First-principles data

| formula | symmetry | case | theory | cell volume per atom [A^3/atom] |
|---|---|---|---|---|
| ordered Hf0.5Ti0.5SeTe0.5S0.5 | P3m1, trigonal | 2 + 2 superlattice | DFT-LDA | 22.3 |
| MnPb2Se2Te | P3m1, trigonal | - | PET-OMat-S (machine-learned potential) | 28.2 |
| InLiO | P4/mmm | - | MACE-MPA-0 (machine-learned potential) | 13.6 |
| In2SbAs | P3m1 | 2 + 2 superlattice | DFT (PBE) | 33.0 |